Calculated properties

[r2SCAN] low-density a-InGaZnO4 model with ρ = 5.24 g·cm⁻³, Ga atom (bonded to 4 O; 3.12 Å from the defect) at an O vacancy (charge +2; the missing O was bonded to 2 In and 1 Zn; nearest metals In at 2.0 Å, In at 2.1 Å, Zn at 2.3 Å, Ga at 3.1 Å and Zn at 3.2 Å) (remark: not checked against measurements; a learned potential made the glass; includes a lasting rearrangement of the glass; without the cell's charged background, about 0.2 eV higher per unit of positive charge; with the core hole its sign may differ): initial-state Ga 1s core-level binding energy shift relative to the Ga average in the defect-free film = 0.33 eV, defect-induced initial-state shift in the Ga 1s binding energy of the same atom = 0.42 eV